DFT results

[optB88-vdW on rev-vdW-DF2 geometries] bare (110)-oriented tantalum surface, ordered monolayer of the phosphonic acid C11H23O3P (R-PO(OH)2 → RPO3H* + ½ H2, R = undec-10-enyl), molecules packed at 5.21 per nm², 2 to a cell (remark: not checked against measurements; noisy by about 0.05 eV): WF of the uncoated surface = 4.99 eV
[LAK on r2SCAN geometries] a-GaZnO (Ga:Zn = 1:1), O atom (bonded to 4 Zn; 2.55 Å from the defect) at an O vacancy holding one H (charge -1; as H on metal; the missing O was bonded to 2 Ga and 2 Zn; nearest metals Ga at 1.1 Å, Ga at 1.7 Å, Zn at 2.3 Å, Zn at 2.4 Å and Zn at 3.5 Å) (remark: such values missed their lab check; a learned potential made the glass; metals trap two of the electrons): C_Q (e²qQ/h) of ¹⁷O = -3.10 MHz